{"compound": "a-InGaZnO (In:Ga:Zn = 1:4:1)", "system": "O atom (neighbours Ga at 1.96 Å (which has 4 O), Ga at 1.96 Å (4 O), In at 2.19 Å (5 O), Zn at 2.21 Å (5 O); 3.25 Å from the defect) at interstitial H (charge -1; as H on metal; nearest metals In at 1.8 Å, In at 3.0 Å, Ga at 3.1 Å, Ga at 3.2 Å and Ga at 3.2 Å)", "method": "HSE06 ΔSCF on r²SCAN geometries", "remark": "not checked against measurements; a learned potential made the glass; usually not the lowest form at this charge; includes a lasting rearrangement of the glass; without the cell's charged background, about 0.2 eV higher per unit of positive charge", "O 1s core-level binding energy shift relative to the O average in the defect-free film [eV]": 0.20}
{"compound": "hydroxylated hexagonal La2O3(0001), with 10.0 OH per nm²", "system": "surface O atom (bonded to H and 2 La, and to Hf of the adsorbate; 0.1 Å below the adsorbate-free surface's top heavy atom) beside the adsorbed product of the step O-Hf(C5H5)(NMe2)2* + H2O → O-Hf(C5H5)(NMe2)(OH)* + HNMe2 (earlier: HfCp(NMe2)3 binds at O-H and loses NMe2 as HNMe2), coverage 0.83 per nm²", "method": "r²SCAN ΔSCF on r²SCAN+rVV10 geometries", "remark": "its lab check passed, but had no case like this; one of several forms of this termination; the surface is metastable, as it has a lower form; the substrate's O line converged slowly; the product may have lower forms; a little less sure, as it converged slowly", "oxygen 1s core-electron binding energy shift (ΔCEBE) from the same level in the substrate [eV]": 2.80, "screening component of the substrate-referenced oxygen 1s binding-energy shift [eV]": 1.22}
{"compound": "bare Ge(100) slab with p(2×2) dimer buckling", "system": "O atom (in MoO2; bonded to Mo, and to Ge of the surface) of the adsorbed product of the step MoO2Cl* → MoO2* + Cl* (earlier: MoO2Cl2 dissociates at its bond to Cl), coverage 0.78 per nm²", "method": "PBEsol ΔSCF on r²SCAN+rVV10 geometries", "remark": "not checked against measurements; the product may have lower forms", "O 1s core-electron binding energy shift (ΔCEBE) relative to O bound to Mo in an isolated MoO₂Cl₂ molecule [eV]": -3.58}
{"compound": "clean In₀.₅Ga₀.₅As(110) surface", "system": "O atom (bonded to Mo) of intact adsorbed MoO2Cl2, coverage 0.69 per nm²", "method": "PBEsol ΔSCF on r²SCAN+rVV10 geometries", "remark": "not checked against measurements; the alloy is an ordered stand-in; less sure, as electrons probably drifted into a level that the hole pulls down", "O 1s core-electron binding energy shift (ΔCEBE) relative to O bound to Mo in an isolated MoO₂Cl₂ molecule [eV]": -2.75}
{"compound": "a-InGaZnO (In:Ga:Zn = 5:1:6)", "system": "O atom (neighbours Zn at 1.85 Å (which has 3 O), Ga at 1.85 Å (4 O), Zn at 2.00 Å (4 O), Zn at 2.40 Å (4 O); 3.93 Å from the defect) at an O vacancy (charge +2; the missing O was bonded to 1 In and 3 Zn; nearest metals Zn at 2.2 Å, In at 2.3 Å, Zn at 2.3 Å, Zn at 2.9 Å and Zn at 3.7 Å)", "method": "LAK ΔSCF on r²SCAN geometries", "remark": "not checked against measurements; a learned potential made the glass; includes a lasting rearrangement of the glass; without the cell's charged background, about 0.2 eV higher per unit of positive charge", "O 1s core-level binding energy shift relative to the O average in the defect-free film [eV]": 0.87}
{"compound": "m-ZrO₂", "system": "Ga-Ga pair (Ga(Zr)–Ga(Zr)), charge 0, atom: O with 1 O at 1.50 Å, 1 Ga at 1.91 Å and 1 Zr at 2.78 Å, 1.9 Å from the defect", "method": "HSE06 ΔSCF on r²SCAN geometries", "remark": "such values missed their lab check", "O 1s BE shift referenced to the same crystallographic site in the pristine host [eV]": 2.45, "O 1s core-level shift with respect to the site-averaged pristine bulk value [eV]": 2.20}
{"compound": "amorphous In-Zn mixed oxide with a molar In-to-Zn ratio of 1:1", "system": "O atom (of those within 4 Å) whose 1s level changes most at an O vacancy (charge 0)", "method": "HSE06 ΔSCF on r²SCAN geometries", "remark": "not checked against measurements; a learned potential made the glass; some sites may ionize in a larger cell; some sites aren't minima in HSE06; some sites include a lasting rearrangement of the glass", "O 1s core-level binding energy shift relative to the O average in the defect-free film, averaged over the 7 sites bonded to 1 In and 3 Zn [eV]": 0.12}
{"compound": "a-InGaZnO (In:Ga:Zn = 5:1:3)", "system": "O atom (neighbours Ga at 1.84 Å (which has 4 O), Zn at 1.94 Å (4 O), Zn at 2.20 Å (5 O), Zn at 2.40 Å (5 O); 3.26 Å from the defect) at an O vacancy (charge +2; the missing O was bonded to 2 In and 2 Zn; nearest metals Zn at 2.4 Å, In at 2.6 Å, Zn at 2.6 Å, In at 2.7 Å and In at 3.3 Å)", "method": "r²SCAN ΔSCF", "remark": "not checked against measurements; a learned potential made the glass; includes a lasting rearrangement of the glass; without the cell's charged background, about 0.2 eV higher per unit of positive charge", "O 1s core-level binding energy shift relative to the O average in the defect-free film [eV]": -0.18}
{"compound": "SiO2 on 4H-SiC(11-20)", "system": "O atom (bonded to 3 Si at 1.71 to 1.87 Å; 2.3 Å from the defect's centre; 0.5 Å into the 4H-SiC from the interface) at a Si vacancy (charge +1; spin moment 1 μB; 2.2 Å into the 4H-SiC from the interface) in a stack", "method": "HSE06 ΔSCF", "remark": "atoms' shifts narrowly missed their lab check; one small model of the interface; the mean of any spin-split line; includes a wider rearrangement of the stack; atoms move off their sites; includes this model's interface dipole", "core-level shift (CLS) of O 1s from its mean binding energy inside the pristine (defect-free) amorphous SiO₂ [eV]": 1.41}
{"compound": "amorphous In-Ga mixed oxide with a molar In-to-Ga ratio of 2:1", "system": "O atom (neighbours In at 2.08 Å (which has 6 O), In at 2.11 Å (6 O), In at 2.13 Å (5 O); 2.84 Å from the defect) at an O vacancy holding one H (charge -1; as H on metal; the missing O was bonded to 2 In and 1 Ga; nearest metals In at 1.9 Å, In at 2.0 Å, Ga at 2.8 Å, In at 3.4 Å and In at 3.4 Å)", "method": "HSE06 ΔSCF on r²SCAN geometries", "remark": "not checked against measurements; a learned potential made the glass; it may ionize in a larger cell; metals trap two of the electrons, and in HSE06 such forms are almost never as stable as charge +1; includes a lasting rearrangement of the glass; without the cell's charged background, about 0.2 eV higher per unit of positive charge", "O 1s core-level binding energy shift relative to the O average in the defect-free film [eV]": -0.70}
{"compound": "amorphous In₂O₃ with an amorphous HfO₂ overlayer", "system": "O atom (bonded to 1 H at 0.98 Å and 2 In at 2.15 to 2.18 Å; bonded to the added H; 5.6 Å into the amorphous In2O3 from the interface) at Al on In's site with added H (charge +3; 4.1 Å into the amorphous In2O3 from the interface) in a stack", "method": "PBEsol ΔSCF on HSE06 geometries", "remark": "atoms' shifts narrowly missed their lab check; one small model of the interface; includes a wider rearrangement of the stack", "core-level shift (CLS) of O 1s from its mean binding energy inside the pristine (defect-free) amorphous In₂O₃ [eV]": 1.89, "O 1s binding energy shift due to initial-state effects, relative to the line averaged over the interior of the amorphous In₂O₃ before the defect is introduced [eV]": 1.15, "core-hole relaxation contribution to the O 1s chemical shift vs. the defect-free a-In₂O₃ interior average [eV]": 0.74}
{"compound": "2H-WSe2", "space_group": "P63/mmc", "system": "O on Se's site next to Ta on W's site, 2H polytype, at the measured lattice, charge -1, atom: O with 2 W at 2.07 Å and 1 Ta at 2.08 Å, part of the defect", "method": "PBEsol ΔSCF on r²SCAN geometries", "remark": "such values missed their lab check", "ΔEB(O 1s) relative to O_Se (q = 0) [eV]": -0.55}
{"compound": "amorphous InGaZnO₄ with an amorphous SiO₂ overlayer", "system": "O atom (bonded to 1 Si at 1.63 Å and 2 In at 2.10 to 2.47 Å; 2.9 Å from the defect's centre; 1.5 Å into the amorphous InGaZnO4 from the interface) at an O vacancy with added N (charge 0; spin moment 1 μB; 1.3 Å into the amorphous InGaZnO4 from the interface) in a stack", "method": "HSE06 ΔSCF", "remark": "atoms' shifts narrowly missed their lab check; one small model of the interface; the mean of any spin-split line", "core-level shift (CLS) of O 1s from its mean binding energy inside the pristine (defect-free) amorphous InGaZnO₄ [eV]": -0.40}
{"compound": "amorphous In-Zn mixed oxide with a molar In-to-Zn ratio of 2:1", "system": "O atom (neighbours In at 2.08 Å (which has 6 O), In at 2.08 Å (6 O), In at 2.15 Å (6 O); 3.44 Å from the defect) at an O vacancy holding one H (charge +1; as H on metal; the missing O was bonded to 3 In; nearest metals In at 2.0 Å, In at 2.3 Å, In at 3.4 Å, In at 3.6 Å and In at 3.8 Å)", "method": "LAK ΔSCF on r²SCAN geometries", "remark": "not checked against measurements; a learned potential made the glass; without the cell's charged background, about 0.2 eV higher per unit of positive charge", "O 1s core-level binding energy shift relative to the O average in the defect-free film [eV]": -0.44}
{"compound": "a-InGaZnO (In:Ga:Zn = 10:1:1)", "system": "O atom (of those within 4 Å) whose 1s level changes most at an O vacancy (charge 0)", "method": "r²SCAN ΔSCF", "remark": "not checked against measurements; a learned potential made the glass; some sites may ionize in a larger cell; some sites aren't minima in HSE06; some sites include a lasting rearrangement of the glass", "mean O 1s core-level binding-energy shift over the 8 sites bonded to 4 In (relative to the O mean in the defect-free film) [eV]": -0.02}
{"compound": "HfO2/SiO2 on Si(001)", "system": "O atom (bonded to 3 Hf at 1.99 to 2.19 Å; 2.8 Å from the defect's centre; 2.9 Å into the amorphous HfO2 from the SiO2/HfO2 interface nearest the channel's upper face) at an O vacancy (charge 0; 4.5 Å into the amorphous HfO2 from the SiO2/HfO2 interface nearest the channel's upper face) in a stack", "method": "PBEsol ΔSCF on HSE06 geometries", "remark": "atoms' shifts narrowly missed their lab check; one small model of the interface; without the defect, a final state kept from drawing electrons into an empty level; a final state kept from drawing electrons into an empty level", "change in the same atom's O 1s binding energy on introducing the defect [eV]": -0.03, "O 1s core-level shift in the initial-state approximation, with respect to the same atom in the absence of the defect [eV]": 0.03, "final-state (screening) contribution to the O 1s binding energy shift relative to the same atom in the defect-free structure [eV]": -0.06}
{"compound": "amorphous SiO₂ with surface densities of 2.1 OSi(CH3)3 and 2.1 OH per nm²", "system": "O atom (in C4H13HfO4; bonded to H, C and Hf) of reacted Hf(OMe)4 (turned into C4H13HfO4 (with H from the slab, on O)), coverage 0.69 per nm²", "method": "r²SCAN ΔSCF on r²SCAN+rVV10 geometries", "remark": "not checked against measurements; one small patch, and a learned potential made the glass; the surface is metastable, as it has a lower form; other products may be lower", "O 1s CLS vs. the central O of C–O–Hf in gaseous Hf(OMe)4 [eV]": 1.58, "initial-state part of the O 1s shift (relative to O bonded to C and Hf in gaseous Hf(OMe)4) [eV]": 1.68, "final-state (screening) part of the O 1s shift (relative to O bonded to C and Hf in gaseous Hf(OMe)4) [eV]": -0.10}
{"compound": "hydroxylated monoclinic HfO₂(-111) surface (2.3 terminal OH/nm², 2.3 bridging OH/nm²)", "system": "O atom (in C6H15O3Ti; bonded to C and Ti, and to Hf of the surface) of the adsorbed product of the step O-Ti(OiPr)3* + H2O → O-Ti(OH)(OiPr)2* + iPrOH (earlier: Ti(OiPr)4 binds at O-H and loses OiPr as iPrOH), coverage 0.76 per nm²", "method": "HSE06 ΔSCF on r²SCAN+rVV10 geometries", "remark": "not checked against measurements; the product may have lower forms", "core-level O 1s binding-energy shift relative to O bonded to C and Ti in gaseous Ti(OiPr)4 [eV]": 0.18}
{"compound": "amorphous SiO₂ with an amorphous Hf₀.₅Zr₀.₅O₂ overlayer", "system": "O atom (bonded to 1 Si at 1.64 Å, 1 Hf at 2.21 Å and 1 Zr at 2.21 Å; 4.5 Å from the defect's centre; 0.9 Å into the amorphous Hf0.5Zr0.5O2 from the interface) at an O vacancy (charge 0; 3.1 Å into the amorphous SiO2 from the interface) in a stack", "method": "HSE06 ΔSCF", "remark": "atoms' shifts narrowly missed their lab check; one small model of the interface", "core-level shift (CLS) of O 1s from its mean binding energy inside the pristine (defect-free) amorphous Hf₀.₅Zr₀.₅O₂ [eV]": 0.90}
{"compound": "Hf₀.₅Zr₀.₅O₂/SiO₂/Si(001)", "system": "O atom (bonded to 1 Si at 1.65 Å, 1 Hf at 2.12 Å and 1 Zr at 2.43 Å; 4.7 Å from the defect's centre; 0.8 Å into the amorphous SiO2 from the SiO2/Hf0.5Zr0.5O2 interface nearest the channel's lower face) at interstitial H (charge +1; 1.2 Å into the amorphous SiO2 from the SiO2/Hf0.5Zr0.5O2 interface nearest the channel's lower face) in a stack", "method": "HSE06 ΔSCF", "remark": "atoms' shifts narrowly missed their lab check; one small model of the interface", "O 1s XPS peak shift on the binding-energy scale, measured from the mean position inside the defect-free amorphous SiO₂ covering the top of the channel [eV]": -0.33}
{"compound": "amorphous InGa₃Zn₂O₈ with an amorphous HfO₂ overlayer", "system": "O atom (bonded to 1 H at 1.00 Å, 1 Ga at 1.81 Å and 1 In at 2.16 Å; bonded to the added H; 3.6 Å into the amorphous InGa3Zn2O8 from the interface) at N on O's site with added H (charge 0; 4.9 Å into the amorphous InGa3Zn2O8 from the interface) in a stack", "method": "PBEsol ΔSCF on HSE06 geometries", "remark": "atoms' shifts narrowly missed their lab check; one small model of the interface; includes a wider rearrangement of the stack", "change in the same atom's O 1s binding energy on introducing the defect [eV]": 0.80, "O 1s core-level shift in the initial-state approximation, with respect to the same atom in the absence of the defect [eV]": 0.12, "final-state (screening) contribution to the O 1s binding energy shift relative to the same atom in the defect-free structure [eV]": 0.68}
{"compound": "m-HfO₂(010) clad between Mo(110) electrode layers", "system": "O atom (bonded to 4 Hf at 2.10 to 2.33 Å; 2.4 Å from the defect's centre; 4.1 Å into the monoclinic HfO2(010) from the electrode's outer plane) at H on O's site (1.8 Å into the monoclinic HfO2(010) from the electrode's outer plane) in a stack", "method": "PBEsol ΔSCF on r²SCAN geometries", "remark": "atoms' shifts narrowly missed their lab check; one small model of the interface; atoms move off their sites; the shift's zero is unsure by a few tenths of an eV", "O 1s binding energy shift referenced to the average in defect-free monoclinic HfO₂(010) at 3–5.5 Å from the metal [eV]": 0.08, "initial-state O 1s binding-energy shift with respect to the mean peak position 3–5.5 Å from the metal in monoclinic HfO₂(010) without the defect [eV]": 0.13, "final-state relaxation contribution to the O 1s binding energy shift relative to the average for atoms 3 to 5.5 Å from the metal in pristine monoclinic HfO₂(010) [eV]": -0.05}
{"compound": "amorphous In-Zn mixed oxide with a molar In-to-Zn ratio of 1:5", "system": "O atom (neighbours Zn at 1.89 Å (which has 3 O), Zn at 1.89 Å (4 O), Zn at 1.90 Å (4 O); 3.46 Å from the defect) at an O vacancy with one H 2.2 Å away (charge -1; as H on metal; the missing O was bonded to 4 Zn; the metals nearest to the vacant site are Zn at 1.6 Å, Zn at 1.6 Å, Zn at 1.9 Å, Zn at 2.3 Å and Zn at 3.4 Å)", "method": "r²SCAN ΔSCF", "remark": "not checked against measurements; a learned potential made the glass; it may ionize in a larger cell; metals trap two of the electrons, and in HSE06 such forms are almost never as stable as charge +1; without the cell's charged background, about 0.2 eV higher per unit of positive charge", "O 1s core-level binding energy shift relative to the O average in the defect-free film [eV]": -0.69}
{"compound": "a-InGaZnO (In:Ga:Zn = 2:3:1)", "system": "O atom (of a hydroxyl; neighbours Zn at 1.96 Å (which has 4 O), Zn at 2.13 Å (5 O); H at 0.970 Å; 0.97 Å from the defect) at interstitial H (charge -1; as a hydroxyl; nearest metals Zn at 2.3 Å, Zn at 2.4 Å, Ga at 2.5 Å, Ga at 2.6 Å and Zn at 2.7 Å)", "method": "r²SCAN ΔSCF", "remark": "a learned potential made the glass; metals trap two of the electrons, and in HSE06 such forms are almost never as stable as charge +1; without the cell's charged background, about 0.2 eV higher per unit of positive charge", "O 1s core-level binding energy shift relative to the O average in the defect-free film [eV]": 0.32}